First-principles data

hybrid DFT (HSE06) gives the (021) surface of KBaFeO3 in Cmce (ending in BaFeO2 over K, from the bulk band edges) a VBM depth below vacuum of 4.30 eV.
r2SCAN+rVV10 gives a (10-11) slab of hexagonal ZnTe in P6<sub>4</sub>22 (top layer half a layer of Zn, then Zn and Te) a surface energy γ of 0.45 J/m^2. In experiments on ZnTe (F-43m), the surface energy is 0.56 J/m² ((110) face, fracture energy, fracture experiments).
hybrid DFT (HSE06) predicts that a (10-10) slab of hexagonal Ga<sub>4</sub>BaO<sub>7</sub> in P6<sub>3</sub>/m (top layer BaGa<sub>2</sub>O<sub>4</sub>, then Ga<sub>4</sub>O<sub>6</sub>, from the bulk band edges) has a conduction band minimum below the vacuum level of 2.44 eV.
hybrid DFT (HSE06) gives the (11-20) surface of Al4B6O15 in R3 (ending in O over B, from the bulk band edges) a conduction band minimum below the vacuum level of 1.57 eV.
r2SCAN+U predicts that a (0 0 1) slab of triclinic SrFe<sub>2</sub>P<sub>4</sub>O<sub>14</sub> in P-1 (top layer half a layer of SrFe, then O) has a filled surface-state position with respect to the VB maximum of 0.60 eV, an unoccupied surface-state depth (E<sub>c</sub> − E<sub>ss</sub>) of 0.39 eV and a direction-averaged surface stress (tensile positive) of 0.7 N/m.
DFT (r2SCAN) gives Al on Hf's site in HfO2 in Pca21 (remark: the host may rearrange around Al_Hf(+1)) a donor level (0/+) above E<sub>v</sub> of -0.15 eV.
DFT (r2SCAN) gives a (0 1 0) slab of orthorhombic W<sub>5</sub>Nb in Cmmm (top layer half a layer of NbW, then 2 W) a work function Φ of 3.54 eV.
DFT (r2SCAN) predicts that a (0 1 1) slab of orthorhombic BaP<sub>10</sub> in Cmc2<sub>1</sub> (top layer 2 P, then P, from the bulk band edges) has a conduction band minimum below the vacuum level of 4.36 eV.
DFT (r2SCAN) gives a (0001) slab of trigonal In<sub>3</sub>Ni<sub>2</sub> in P-3m1 (top layer In, then Ni) a direction-averaged surface stress (tensile positive) of 2.1 N/m.
r2SCAN+rVV10 predicts that a (1 0 0) slab of monoclinic GaCa<sub>2</sub>GeP in P2<sub>1</sub>/m (top layer CaP, then Ca) has a surface energy γ of 0.54 J/m^2.
DFT (r2SCAN) predicts that the (110) surface of La5Si4 in P41212 (ending in 2 La over 2 Si and, on the other side, ending in 2 Si over 2 La) has an average surface energy of 0.93 J/m^2 and a half the trace of the mean surface stress tensor (tensile positive) of 1.5 N/m.
DFT (r2SCAN) predicts that a (1 1 0) slab of antiperovskite IrMn<sub>3</sub>N in Pm-3m (top layer half a layer of Mn, then MnIrN) has an outward relaxation of surface Mn atoms relative to the slab center of -0.31 Å.
r2SCAN with HSE06 band edges gives Mo at an interstitial site (Mo<sub>i</sub>) in GaAs a double donor level (+/2+) above E<sub>v</sub> of 0.31 eV, a double donor level (+/2+) below E<sub>c</sub> of 1.04 eV, a donor level (0/+) above E<sub>v</sub> of 0.78 eV and a donor level (0/+) below E<sub>c</sub> of 0.57 eV.
hybrid DFT (HSE06) gives a Cl monovacancy (VCl) in orthorhombic Be<sub>2</sub>Te<sub>7</sub>Cl<sub>6</sub> in Pnnm (site 8h at 0.14 0.15 0.15) a transition level (−/+) above E<sub>v</sub> of 1.00 eV and a transition level (−/+) below E<sub>c</sub> of 0.79 eV.
DFT (r2SCAN) predicts that a dilute Mn dopant in orthorhombic Al<sub>3</sub>Ni<sub>2</sub>La in Cmcm (remark: it replaces Al; with a chemical potential of -0.96 eV for the replaced atom) has a solution energy relative to the elemental solute of 0.04 eV.
hybrid DFT (HSE06) gives interstitial Li (Li<sub>i</sub>) diffusion in cubic BN in F-43m (zinc-blende, 1+ charge state) a migration barrier for 3D percolation of 1.78 eV.